DFT results

Q: What does HSE give for delafossite AlAgO₂ in R-3m?
A: The onset of strong absorption (10 per μm) is 4.222 eV, the reflectance at 589 nm is 13.30 %, the refractive index at 589 nm is 2.148, the extinction coefficient at 589 nm is 0.000, the refractive index at 193 nm is 1.847 and the extinction coefficient at 193 nm is 1.271.

Task: estimate the r²SCAN result for tetragonal LiNaFr₂Se₂ in P-4m2 (+3% uniaxial strain along [100]).
Answer: onset of strong absorption (10 per μm) 3.516 eV, reflectance at 589 nm 14.62 %, refractive index at 589 nm 2.238, extinction coefficient at 589 nm 0.000, refractive index at 193 nm 1.590 and extinction coefficient at 193 nm 1.269

Q: What does HSE give for trigonal ZnHgMg₂Te₄ in P3m1?
A: The onset of strong absorption (10 per μm) is 3.017 eV, the reflectance at 589 nm is 22.01 %, the refractive index at 589 nm is 2.749, the extinction coefficient at 589 nm is 0.213, the refractive index at 193 nm is 2.038 and the extinction coefficient at 193 nm is 2.289.

Q: What does DD-PBE0 give for monoclinic TiPbAs₂O₈ in C2/m?
A: The onset of strong absorption (10 per μm) is 5.063 eV, the reflectance at 589 nm is 10.35 %, the refractive index at 589 nm is 1.948, the extinction coefficient at 589 nm is 0.000, the refractive index at 193 nm is 2.150 and the extinction coefficient at 193 nm is 0.760.

Q: What does r²SCAN give for trigonal KCsGe₂P₂ in P3m1?
A: The onset of strong absorption (10 per μm) is 2.075 eV, the reflectance at 589 nm is 32.10 %, the refractive index at 589 nm is 3.540, the extinction coefficient at 589 nm is 0.494, the refractive index at 193 nm is 1.416 and the extinction coefficient at 193 nm is 1.821.

Q: What does GGA-PBEsol give for monoclinic Al₂CaBaO₅ in Cm?
A: The onset of strong absorption (10 per μm) is 4.252 eV, the reflectance at 589 nm is 11.90 %, the refractive index at 589 nm is 2.053, the extinction coefficient at 589 nm is 0.000, the refractive index at 193 nm is 2.528 and the extinction coefficient at 193 nm is 0.583.

Task: estimate the GGA-PBEsol result for Ti4Rh4Sb3As in P-43m.
Answer: onset of strong absorption (10 per μm) 1.756 eV, reflectance at 589 nm 62.04 %, refractive index at 589 nm 6.186, extinction coefficient at 589 nm 3.680, refractive index at 193 nm 1.437 and extinction coefficient at 193 nm 2.085

Q: What does GW (G0W0 from HSE06) give for Ca5Bi2O2 in P4/mmm (+2.4% biaxial strain in the (001) plane)?
A: The onset of strong absorption (10 per μm) is 2.678 eV, the reflectance at 589 nm is 23.59 %, the refractive index at 589 nm is 2.889, the extinction coefficient at 589 nm is 0.000, the refractive index at 193 nm is 1.364 and the extinction coefficient at 193 nm is 2.215.

Task: estimate the GGA-PBEsol result for trigonal HgCd₅SSe₅ in P3m1.
Answer: onset of strong absorption (10 per μm) 2.167 eV, reflectance at 589 nm 24.76 %, refractive index at 589 nm 2.902, extinction coefficient at 589 nm 0.449, refractive index at 193 nm 1.862 and extinction coefficient at 193 nm 2.063

Task: estimate the GGA-PBEsol result for trigonal MnHgMg₂Te₄ in P3m1 (remark: not the ground state).
Answer: onset of strong absorption (10 per μm) 2.020 eV, reflectance at 589 nm 30.35 %, refractive index at 589 nm 3.345, extinction coefficient at 589 nm 0.576, refractive index at 193 nm 1.458 and extinction coefficient at 193 nm 2.148

As measured, MgSe (rock salt, Fm-3m) has a refractive index of 2.44 (at 589 nm).
Q: What does HSE give for zinc-blende MgSe in F-43m?
A: The onset of strong absorption (10 per μm) is 4.831 eV, the reflectance at 589 nm is 13.06 %, the refractive index at 589 nm is 2.132, the extinction coefficient at 589 nm is 0.000, the refractive index at 193 nm is 2.939 and the extinction coefficient at 193 nm is 1.688.

Q: What does r²SCAN give for cubic PbCaK₂I₆ in Fm-3m (on the lattice of K2CaPbBr6)?
A: The onset of strong absorption (10 per μm) is 3.812 eV, the reflectance at 589 nm is 14.47 %, the refractive index at 589 nm is 2.228, the extinction coefficient at 589 nm is 0.000, the refractive index at 193 nm is 1.971 and the extinction coefficient at 193 nm is 1.365.

Q: What does HSE give for tetragonal Al₂IrCoBe₈ in P-4m2 (at 6 GPa)?
A: The onset of strong absorption (10 per μm) is 1.471 eV, the reflectance at 589 nm is 43.22 %, the refractive index at 589 nm is 4.524, the extinction coefficient at 589 nm is 1.166, the refractive index at 193 nm is 2.450 and the extinction coefficient at 193 nm is 2.457.

Task: estimate the HSE result for orthorhombic SnPb₃Se₃Te in Amm2.
Answer: onset of strong absorption (10 per μm) 1.425 eV, reflectance at 589 nm 55.00 %, refractive index at 589 nm 5.881, extinction coefficient at 589 nm 2.220, refractive index at 193 nm 0.852 and extinction coefficient at 193 nm 1.421

Q: What does r2SCAN+rVV10 give for trigonal Sn₂TiS₂Se₄ in P3m1 (at 3 GPa)?
A: The onset of strong absorption (10 per μm) is 1.426 eV, the reflectance at 589 nm is 32.80 %, the refractive index at 589 nm is 3.402, the extinction coefficient at 589 nm is 0.935, the refractive index at 193 nm is 2.142 and the extinction coefficient at 193 nm is 2.314.

In the lab, HgTe (F-43m) shows a refractive index of 3.7.
Q: What does r²SCAN give for cinnabar-type HgTe?
A: The onset of strong absorption (10 per μm) is 1.902 eV, the reflectance at 589 nm is 50.13 %, the refractive index at 589 nm is 5.345, the extinction coefficient at 589 nm is 1.616, the refractive index at 193 nm is 1.082 and the extinction coefficient at 193 nm is 1.610.

In experiments on PbCsI3 (phase not stated), the refractive index is 2.46 (at 435 nm).
Q: What does HSE give for orthorhombic PbCsI₃ in Cmcm?
A: The onset of strong absorption (10 per μm) is 3.298 eV, the reflectance at 589 nm is 15.65 %, the refractive index at 589 nm is 2.309, the extinction coefficient at 589 nm is 0.000, the refractive index at 193 nm is 1.438 and the extinction coefficient at 193 nm is 0.538.

Q: What does GGA-PBEsol give for orthorhombic LaSeO in Cmce (on the lattice of LaSO)?
A: The onset of strong absorption (10 per μm) is 1.737 eV, the reflectance at 589 nm is 32.14 %, the refractive index at 589 nm is 3.407, the extinction coefficient at 589 nm is 0.813, the refractive index at 193 nm is 2.330 and the extinction coefficient at 193 nm is 1.410.

Task: estimate the r²SCAN result for cubic BaRbP in F-43m.
Answer: onset of strong absorption (10 per μm) 2.159 eV, reflectance at 589 nm 28.38 %, refractive index at 589 nm 3.229, extinction coefficient at 589 nm 0.384, refractive index at 193 nm 1.727 and extinction coefficient at 193 nm 1.436

Task: estimate the r²SCAN result for monoclinic ZnPbSn₄Se₆ in C2/m.
Answer: onset of strong absorption (10 per μm) 1.288 eV, reflectance at 589 nm 53.14 %, refractive index at 589 nm 5.094, extinction coefficient at 589 nm 2.520, refractive index at 193 nm 0.956 and extinction coefficient at 193 nm 1.571

Task: estimate the HLE17 result for orthorhombic GaY₃O₆ in Cmc2₁ (at 10 GPa).
Answer: onset of strong absorption (10 per μm) 5.810 eV, reflectance at 589 nm 10.06 %, refractive index at 589 nm 1.929, extinction coefficient at 589 nm 0.000, refractive index at 193 nm 2.548 and extinction coefficient at 193 nm 0.400

Task: estimate the r²SCAN result for cubic AlKFr₂Cl₆ in Fm-3m.
Answer: onset of strong absorption (10 per μm) 6.723 eV, reflectance at 589 nm 7.082 %, refractive index at 589 nm 1.725, extinction coefficient at 589 nm 0.000, refractive index at 193 nm 2.088 and extinction coefficient at 193 nm 0.102

As measured, GeS (Pnma) has a refractive index of 3.267 (at 589 nm).
Task: estimate the r²SCAN result for alpha-GeS.
Answer: onset of strong absorption (10 per μm) 2.158 eV, reflectance at 589 nm 39.07 %, refractive index at 589 nm 4.306, refractive index at 193 nm 1.618 and extinction coefficient at 193 nm 2.792

Task: estimate the MVS result for chalcopyrite MgSiP2 in I-42d (+1% uniaxial strain along [100]).
Answer: onset of strong absorption (10 per μm) 3.339 eV, reflectance at 589 nm 24.84 %, refractive index at 589 nm 2.988, extinction coefficient at 589 nm 0.001, refractive index at 193 nm 1.947 and extinction coefficient at 193 nm 2.578